At the r²SCAN level, the B-P pair (interstitial B and P on Cu's site) in copper (Cu) in Fm-3m (108-atom host supercell, defects separated by 1.86 Å, no host atom adjacent to both, 5 copper atoms next to the boron) shows a change in the relaxation volume on pairing of 0.5 Å³, a largest displacement of a host atom of 0.16 Å, a Bader charge of B of 0.09 e, a shortest B-Cu distance of 2.01 Å, a Bader charge of P of -0.73 e and a shortest P-Cu distance of 2.26 Å. According to r²SCAN, the Cu-B pair (Cu on Al's site and interstitial B) in aluminum (Al) in Fm-3m (108-atom host supercell, defects separated by 2.11 Å, no host atom adjacent to both, 5 aluminum atoms next to the boron) has a change in the relaxation volume on pairing of -0.1 Å³, a largest displacement of a host atom of 0.12 Å, a Bader charge of Cu of -1.02 e, a shortest Cu-Al distance of 2.58 Å, a displacement of Cu off the lattice site of 0.35 Å and a Bader charge of B of -3.12 e.